When beta-silicon nitride (starting from the P63 structure) is calculated with vdW-DF-C09, the energy relative to the P31c phase is -1.63 meV atom⁻¹.
We ran PBE on γ-tin nitride (remark: doubtful: it includes the strain energy of another functional's geometry) and found that its energy relative to the P31c phase is -122.1 meV atom⁻¹.
We ran PBEsol on beta-Ge3N4 [P63/m] (started as P63) and found that its energy relative to the P31c phase is 1.94 meV atom⁻¹.